Calculated properties

When ScInMnMoO6 in R3 is calculated with PET-OMat-S (machine-learned potential), the shear modulus (Hill average) is 45.29 GPa, the Young's modulus (Hill average) is 123.6 GPa, the elastic constant C11 is 242.5 GPa, the elastic constant C12 is 148.9 GPa, the elastic constant C13 is 108.6 GPa and the elastic constant C33 is 185.3 GPa.
When Y2BiSbO6 in R3 is calculated with r2SCAN meta-GGA (remark: doubtful), the volume is 17.4 Å³/atom.